Q: What does MACE-MPA-0 (machine-learned potential) give for SrCaO2 [I41/amd] (+3% uniaxial strain along [110])?
A: The volume is 16.1 Å³/atom.

Q: What does vdW-DF3-opt1 give for Cd3Mg2SeTe4 [R3m]?
A: The direction-averaged hole mass m_h (harmonic mean) is 0.232 m_e.

Q: What does DFT (LDA) give for Au5Sc [F-43m]?
A: The density of states within about 0.2 eV of the Fermi energy is 0.529 states/eV per atom.

Task: estimate the TASK result for Zn5CdS4Se2 [P3m1] ([11-20], [1-100] shear strain component = +2.25%).
Answer: calculated direct band gap 2.262 eV

Task: estimate the hybrid DFT (HSE06) result for In5NAs3Sb [R3m] (at 1 GPa).
Answer: calculated bandgap 0.00 eV

Q: What does r2SCAN+D3(BJ) give for Mo3S3Se2Te [P3m1]?
A: The volume is 19.8 Å³/atom.

Task: estimate the DFT-PBEsol result for LiNa3K2Cs2Te4 [Fmm2].
Answer: CBM effective mass 0.23 m_e

Task: estimate the PET-MAD-S 1.6 (machine-learned potential) result for InLiSb [P-3m1].
Answer: c44 22.88 GPa, Poisson's ratio (Hill) 0.240, longitudinal acoustic velocity (polycrystalline average) 3.683 km/s, transverse sound velocity v_t of the polycrystalline aggregate 2.154 km/s and Debye temperature Θ_D from the average sound velocity 235.3 K